Relaxed structures from a DFT study of interstitial P in HfZrO4 (P-1)

They can include metastable forms and reference structures, such as a clean host or a free molecule. Learned potentials proposed many of the starting structures, and made any amorphous part.

A periodic cell (Hf12O48PZr12, charge +2, atomic moments summing to 0.7 μB), relaxed in r2SCAN with forces of up to 0.63 eV/Å left:
73
Lattice="-6.0065 5.1987 -5.2178 -6.0416 -5.2094 -5.2139 -3.3502 0.0228 10.493" pbc="T T T"
O -8.488 -0.841 -7.055
Zr -10.294 0.179 -6.682
Hf -7.394 -2.393 -6.29
Hf -7.427 2.826 -6.301
O -9.119 1.722 -6.06
O -10.915 -1.263 -5.303
O -6.32 -3.911 -5.117
O -11.42 1.274 -5.079
O -6.298 1.253 -5.092
O -8.138 -1.732 -4.409
O -8.157 3.46 -4.403
Hf -9.847 -2.812 -4.115
Hf -4.833 2.323 -4.102
Hf -9.864 2.402 -4.111
Zr -12.042 -0.198 -3.653
Zr -6.996 -0.21 -3.673
O -8.704 0.885 -3.395
O -10.47 -1.351 -2.671
O -5.376 -1.31 -2.71
O -5.317 3.859 -2.729
O -5.766 -3.831 -2.508
O -5.876 1.369 -2.479
O -10.992 1.359 -2.424
O -12.802 -0.938 -1.756
O -7.674 -0.871 -1.754
O -2.535 -0.838 -1.791
O -7.617 4.351 -1.784
Zr -4.264 0.241 -1.492
Zr -9.373 0.251 -1.463
Hf -6.478 -2.382 -1.068
Hf -6.466 2.834 -1.061
O -8.197 -3.461 -0.775
O -8.175 1.777 -0.775
O -3.079 1.777 -0.809
O -4.919 -1.27 -0.103
O -10.053 -1.27 -0.018
O -5.383 1.296 0.135
O -10.44 1.34 0.194
P -12.989 -0.096 0.318
O -7.215 -1.74 0.846
O -7.184 3.499 0.83
O -12.487 -1.565 0.876
Hf -8.912 -2.832 1.118
Hf -8.886 2.468 1.121
Zr -6.04 -0.206 1.534
Zr -0.94 -0.213 1.507
Zr -10.82 -0.147 1.695
O -12.889 0.8 1.704
O -7.797 -4.344 1.847
O -7.782 0.892 1.847
O -2.634 0.893 1.804
O -4.452 -1.348 2.519
O -9.604 3.889 2.532
O -9.453 -1.364 2.599
O -10.146 -3.798 2.746
O -4.933 1.369 2.739
O -10.022 1.396 2.815
O -6.685 -0.782 3.51
Zr -8.621 -4.982 3.707
Zr -3.342 0.225 3.726
Zr -8.394 0.269 3.815
Hf -5.502 2.77 4.124
Hf -5.57 -2.348 4.179
O -7.352 -3.307 4.407
O -7.261 1.792 4.53
O -9.163 -1.237 5.189
O -4.016 -1.227 5.154
O -9.248 3.875 5.154
O -4.499 1.324 5.358
O -6.347 -1.742 6.12
Hf -8.148 -2.651 6.325
Zr -5.182 -0.174 6.767
O -6.904 0.941 7.068

A periodic cell (Hf24O96PZr24, charge +2, atomic moments summing to 0.7 μB), relaxed in r2SCAN with forces of up to 0.21 eV/Å left:
145
Lattice="4.2063 -10.4216 -5.2528 -4.2767 -10.3946 5.2606 -6.9153 -0.0147 -10.4522" pbc="T T T"
Zr -3.644 -10.667 -14.2
O -2.404 -9.064 -13.002
O -4.306 -11.286 -12.264
O -4.311 -6.102 -12.262
Zr -0.931 -10.256 -11.956
Hf -3.141 -7.619 -11.561
Hf -3.171 -12.817 -11.549
O -4.888 -13.868 -11.274
O -4.845 -8.696 -11.263
O -6.753 -16.898 -10.554
O -6.711 -11.702 -10.552
O -1.58 -11.704 -10.594
O -6.691 -6.512 -10.558
O -6.797 -1.391 -10.589
O -2.049 -9.161 -10.366
O -3.9 -12.165 -9.654
O -3.889 -6.96 -9.66
O -3.915 -17.414 -9.601
Hf -5.726 -18.308 -9.412
Hf -5.618 -13.236 -9.373
Hf -5.606 -8.035 -9.361
Hf -0.492 -8.035 -9.397
Hf -5.731 -2.927 -9.35
Zr -7.904 -15.828 -8.925
Zr -2.722 -15.846 -8.938
Zr -7.838 -10.642 -8.923
Zr -2.718 -10.644 -8.934
Zr -7.857 -5.474 -8.911
Zr -2.704 -5.444 -8.946
O -4.465 -14.767 -8.669
O 0.661 -9.558 -8.706
O -4.449 -9.551 -8.644
O -4.421 -4.298 -8.648
O -6.299 -16.946 -7.956
O -1.141 -11.787 -7.973
O -1.115 -6.577 -7.983
O -6.216 -1.371 -7.979
O -6.254 -11.789 -7.928
O -6.24 -6.578 -7.939
O -6.763 -14.273 -7.727
O -1.637 -14.283 -7.737
O -6.758 -9.077 -7.679
O -1.623 -9.063 -7.744
O -6.757 -3.866 -7.72
O 1.676 -11.296 -7.059
O -3.441 -16.493 -7.011
O -8.59 -11.383 -7.023
O -3.438 -11.298 -7.013
O -3.418 -6.082 -7.03
O -8.527 -6.048 -6.966
Zr -0.048 -10.201 -6.764
Zr -5.164 -15.418 -6.743
Zr -5.145 -10.185 -6.727
Zr -5.141 -4.987 -6.732
Hf -2.28 -18.006 -6.293
Hf -7.349 -12.887 -6.349
Hf -2.258 -12.815 -6.322
Hf -7.363 -7.582 -6.295
Hf -2.229 -7.595 -6.334
O -4.007 -19.106 -6.088
O 1.144 -8.68 -6.057
O -9.141 -8.55 -6.069
O -3.993 -13.884 -6.037
O -3.945 -8.66 -6.038
O -3.951 -3.472 -6.027
O -9.101 -13.89 -5.949
O -0.702 -11.699 -5.352
O -0.664 -6.483 -5.351
O -5.848 -16.902 -5.339
O -0.707 -16.909 -5.331
O -5.848 -11.715 -5.28
O -5.804 -6.468 -5.312
O -1.2 -14.355 -5.118
O -6.322 -14.335 -5.104
O -6.21 -9.102 -5.063
O -1.165 -9.136 -5.119
O -6.277 -3.921 -5.105
O -1.139 -3.925 -5.121
P -8.778 -10.548 -4.916
O -3.039 -17.377 -4.422
O -3.006 -12.168 -4.413
O 2.072 -12.165 -4.431
O -8.285 -12.009 -4.381
O 2.127 -6.952 -4.441
O -2.967 -6.934 -4.428
O -2.999 -1.745 -4.436
Hf -4.694 -13.273 -4.135
Hf 0.368 -13.241 -4.14
Hf -4.655 -7.977 -4.131
Hf 0.402 -8.024 -4.15
Hf -4.705 -2.835 -4.123
Zr -1.829 -15.853 -3.705
Zr -1.813 -10.639 -3.714
Zr -1.787 -5.416 -3.7
Zr -6.595 -10.587 -3.563
O -8.665 -9.647 -3.552
O -3.568 -14.774 -3.429
O 1.549 -14.757 -3.439
O -3.568 -9.561 -3.419
O 1.584 -9.529 -3.44
O -3.53 -4.334 -3.42
O -0.249 -16.974 -2.713
O -5.238 -11.813 -2.664
O -0.231 -11.771 -2.728
O -5.352 -6.572 -2.701
O -0.207 -6.556 -2.729
O -0.811 -19.45 -2.51
O -5.879 -14.258 -2.486
O -0.754 -14.264 -2.497
O -0.721 -9.049 -2.498
O -0.705 -3.848 -2.501
O -5.803 -9.056 -2.435
O -2.567 -16.488 -1.788
O -7.618 -11.272 -1.822
O -2.497 -11.268 -1.767
O -2.518 -6.084 -1.784
Zr -4.289 -15.389 -1.499
Zr 0.841 -15.381 -1.529
Zr 0.857 -10.19 -1.518
Zr -4.261 -4.999 -1.5
Zr 0.879 -4.993 -1.517
Zr -4.181 -10.182 -1.428
Hf -1.428 -18.006 -1.087
Hf -1.361 -12.806 -1.073
Hf -1.334 -7.585 -1.08
Hf -1.406 -2.41 -1.109
Hf -6.5 -12.816 -1.041
O -3.093 -13.868 -0.791
O -3.05 -8.653 -0.772
O -3.098 -3.478 -0.787
O -4.938 -11.679 -0.078
O -0.332 -19.538 0.105
O -0.281 -14.333 0.119
O -5.385 -9.121 0.146
O -0.257 -9.134 0.128
O -0.29 -3.978 0.115
O -2.125 -12.136 0.818
O -2.103 -6.96 0.837
Hf -3.846 -13.203 1.105
Hf -3.831 -8.01 1.127
Zr -6.096 -10.616 1.526
O -2.677 -14.705 1.838
O -2.676 -9.548 1.82
O -4.508 -11.747 2.51
Zr -3.488 -10.208 3.681

A periodic cell (Hf12O48PZr12, charge +2, net moment 1 μB), relaxed in HSE06 with forces of up to 0.26 eV/Å left:
73
Lattice="-6.0065 5.1987 -5.2178 -6.0416 -5.2094 -5.2139 -3.3502 0.0228 10.493" pbc="T T T"
O -8.5 -0.84 -7.073
Zr -10.294 0.176 -6.684
Hf -7.396 -2.392 -6.297
Hf -7.427 2.829 -6.306
O -9.124 1.71 -6.058
O -10.917 -1.255 -5.309
O -6.318 -3.92 -5.118
O -6.296 1.244 -5.086
O -11.417 1.264 -5.073
O -8.133 -1.723 -4.415
O -8.153 3.472 -4.409
Hf -9.845 -2.813 -4.114
Hf -4.834 2.315 -4.096
Hf -9.861 2.402 -4.107
Zr -7 -0.212 -3.668
Zr -12.045 -0.198 -3.643
O -8.689 0.887 -3.379
O -10.482 -1.344 -2.672
O -5.389 -1.302 -2.711
O -5.326 3.87 -2.734
O -5.751 -3.838 -2.508
O -5.866 1.355 -2.476
O -10.979 1.348 -2.423
O -12.819 -0.941 -1.766
O -7.692 -0.876 -1.766
O -2.551 -0.841 -1.804
O -7.631 4.347 -1.8
Zr -9.374 0.25 -1.464
Zr -4.263 0.238 -1.497
Hf -6.478 -2.382 -1.069
Hf -6.469 2.833 -1.064
O -8.201 -3.476 -0.768
O -8.176 1.764 -0.77
O -3.081 1.763 -0.803
O -4.921 -1.261 -0.106
O -10.061 -1.262 -0.017
O -5.378 1.285 0.138
O -10.432 1.332 0.197
P -12.985 -0.1 0.335
O -7.212 -1.728 0.842
O -7.179 3.513 0.821
O -12.491 -1.551 0.879
Hf -8.911 -2.834 1.122
Hf -8.884 2.471 1.125
Zr -6.043 -0.205 1.537
Zr -0.939 -0.212 1.51
Zr -10.819 -0.14 1.694
O -12.875 0.794 1.701
O -2.618 0.896 1.819
O -7.782 -4.342 1.862
O -7.764 0.899 1.861
O -4.465 -1.337 2.515
O -9.611 3.903 2.534
O -9.463 -1.35 2.596
O -10.131 -3.811 2.748
O -4.921 1.361 2.74
O -10.013 1.385 2.814
O -6.701 -0.781 3.497
Zr -8.608 -4.98 3.707
Zr -3.342 0.221 3.722
Zr -8.394 0.269 3.807
Hf -5.506 2.773 4.12
Hf -5.578 -2.35 4.177
O -7.363 -3.311 4.409
O -7.269 1.781 4.537
O -4.02 -1.218 5.15
O -9.165 -1.229 5.185
O -9.245 3.887 5.152
O -4.499 1.318 5.361
O -6.343 -1.726 6.113
Hf -8.147 -2.65 6.322
Zr -5.181 -0.172 6.775
O -6.89 0.941 7.082

A periodic cell (Hf12O48PZr12, charge +2, net moment 1 μB), relaxed in DD-RSH-CAM with forces of up to 0.17 eV/Å left:
73
Lattice="-6.0065 5.1987 -5.2178 -6.0416 -5.2094 -5.2139 -3.3502 0.0228 10.493" pbc="T T T"
O -8.508 -0.85 -7.09
Zr -10.289 0.169 -6.674
Hf -7.4 -2.394 -6.299
Hf -7.43 2.831 -6.306
O -9.112 1.69 -6.044
O -10.926 -1.259 -5.317
O -6.311 -3.917 -5.111
O -6.284 1.241 -5.079
O -11.404 1.266 -5.063
O -8.148 -1.697 -4.439
O -8.17 3.495 -4.434
Hf -9.838 -2.814 -4.112
Hf -4.829 2.314 -4.094
Hf -9.858 2.404 -4.107
Zr -7.007 -0.21 -3.669
Zr -12.052 -0.195 -3.642
O -8.674 0.912 -3.355
O -10.499 -1.341 -2.68
O -5.408 -1.297 -2.72
O -5.34 3.874 -2.74
O -5.726 -3.842 -2.498
O -5.849 1.356 -2.469
O -10.965 1.345 -2.413
O -12.829 -0.957 -1.782
O -7.709 -0.896 -1.791
O -2.567 -0.864 -1.828
O -7.648 4.323 -1.826
Zr -4.257 0.235 -1.495
Zr -9.368 0.252 -1.463
Hf -6.482 -2.382 -1.071
Hf -6.473 2.834 -1.064
O -3.067 1.741 -0.783
O -8.184 -3.499 -0.746
O -8.158 1.741 -0.747
O -4.935 -1.264 -0.114
O -10.072 -1.265 -0.022
O -5.365 1.287 0.145
O -10.415 1.334 0.206
P -12.992 -0.106 0.355
O -7.227 -1.704 0.819
O -7.193 3.539 0.798
O -12.506 -1.541 0.875
Hf -8.906 -2.837 1.123
Hf -8.878 2.473 1.124
Zr -6.049 -0.202 1.534
Zr -0.945 -0.214 1.506
Zr -10.817 -0.141 1.692
O -12.878 0.783 1.692
O -2.6 0.918 1.842
O -7.765 -4.323 1.884
O -7.744 0.927 1.888
O -4.48 -1.333 2.507
O -9.622 3.903 2.528
O -9.469 -1.344 2.589
O -4.904 1.357 2.75
O -10.121 -3.809 2.751
O -10.007 1.376 2.818
O -6.715 -0.798 3.472
Zr -8.603 -4.982 3.705
Zr -3.332 0.222 3.723
Zr -8.388 0.266 3.807
Hf -5.511 2.77 4.119
Hf -5.585 -2.346 4.177
O -7.357 -3.317 4.428
O -7.257 1.76 4.556
O -4.03 -1.218 5.141
O -9.26 3.885 5.148
O -9.176 -1.234 5.18
O -4.487 1.321 5.366
O -6.353 -1.701 6.095
Hf -8.148 -2.642 6.314
Zr -5.181 -0.168 6.776
O -6.878 0.955 7.105
